Task: estimate the DFT (r2SCAN) result for orthorhombic LiCoSnO₄ (No. 74).
Answer: largest spin moment on one atom 0.000 μB

Q: What does PBEsol0 give for zinc-blende indium(III) phosphide (-3% biaxial strain in the (001) plane)?
A: The computed band gap is 1.97 eV.
As measured, InP (F-43m) has a band gap of 1.3 eV (p-type).

Q: What does PET-MAD-S 1.6 (machine-learned potential) give for Mg2STe (P3m1)?
A: The elastic constant C44 is 14.22 GPa, the Poisson's ratio (Hill average) is 0.333, the longitudinal speed of sound in a polycrystal is 4.603 km/s, the transverse speed of sound in a polycrystal is 2.303 km/s and the elastic Debye temperature is 254.0 K.

Q: What does DFT (PBE) give for trigonal ruthenium disulphide (RuS₂) (No. 164) (remark: doubtful: it includes the strain energy of another functional's geometry)?
A: The formation energy is -0.18 eV per atom.
When RuS2 (Pa-3) is measured, the formation enthalpy is -0.679 eV/atom (298 K).

Q: What does DFT (PBEsol) give for rhombohedral Co₃NiCu (No. 160) (+1.6% uniaxial strain along [0001])?
A: The density of states within about 0.2 eV of the Fermi level is 0.905 states/eV per atom, the spin polarisation near the Fermi level is -65.08 %, the largest spin moment on one atom is 1.712 μB and the energy relative to the unstrained cell is 2.485 meV/atom.

Q: What does PBE+D3(BJ) give for hexagonal B₂NP (No. 187)?
A: The bulk modulus is 90 GPa.

Q: What does DFT (r2SCAN) give for PbTi2SnO6 (P4/mmm)?
A: The hole mass (harmonic mean over directions) is 0.427 m_e.

Q: What does DFT (r2SCAN) give for hexagonal zirconium mononitride (ZrN) (No. 194) (+0.5% uniaxial strain along [0001])?
A: The lowest optical phonon at the zone centre (negative if imaginary) is 126.9 cm⁻¹.

Q: What does DFT (PBE) give for monoclinic Pd₃Cd₃As₂ (No. 6)?
A: The density of states at the Fermi level is 0.436 states/eV per atom.

Task: estimate the DFT (r2SCAN) result for Ag3Al5 (P4/mmm) (+1% biaxial strain in the (001) plane).
Answer: volume 16.8 Å³ per atom

Q: What does DFT (PBEsol) give for CuPt-ordered Ga2PAs (R3m)?
A: The lowest optical phonon at the zone centre (negative if imaginary) is 67.35 cm⁻¹.

Task: estimate the DFT (PBE) result for alpha-NaVO3 (C2/c) (+2% biaxial strain in the (001) plane, other dimensions held) (remark: doubtful).
Answer: electron effective mass 9.03 electron masses

Task: estimate the PBE+U result for SrV2P4O14 (P-1).
Answer: magnetic moment 0.19 μB per atom

Task: estimate the DFT (PBEsol) result for cubic BaLaFe₂O₆ (No. 225).
Answer: magnetic moment 0.65 μB per atom

Q: What does PBE+U give for monoclinic CdMnO₂ (No. 12) (remark: doubtful)?
A: The volume is 12.4 Å³ per atom.

Task: estimate the HSE06@PBE result for a 2D sheet of SnZrF₆ (+0.5% biaxial strain in its plane).
Answer: computed smallest direct gap 6.554 eV